DFT-r2SCAN gives Lu2Se3 in C2/m, #12 a bulk modulus of 48 GPa.
DFT-PBEsol predicts that SrCa2Zn in P4mm, #99 has a bulk modulus of 22 GPa.
SevenNet-l3i5 (machine-learned potential) predicts that LiAgAsCl6 in C2, #5 has a bulk modulus of 6 GPa.
HISS gives AlSiO3 in P-31m, #162 a bulk modulus of 177 GPa.
DFT-HSE06 gives MgRuIrGe in F-43m, #216 a bulk modulus of 216 GPa.
PET-OMAD-S (machine-learned potential) gives NaScAg2Cl6 in R3 a bulk modulus of 33 GPa.
DFT-PBEsol gives La2InSi2 in Immm, #71 a bulk modulus of 72 GPa.
MACE-MPA-0 (machine-learned potential) gives HfIrGe in P-6m2, #187 a bulk modulus of 176 GPa.